Calculated properties

CsLaTeS (P1, No. 1); r2SCAN (remark: doubtful); mean electron mass: 0.61 m_e